DFT results

crystal, space group, case, method, energy relative to the P3m1 order with 33% unlike pairs [meV/atom]
gallium aluminum nitride (GaAlN₂), P3m1, "P3m1 ordering, 50% unlike pairs", PET-OMat-S (machine-learned potential), 0.917
CdZn2Se3, P3m1, P3m1 order with 17% unlike pairs, Stillinger-Weber (force field), 0.001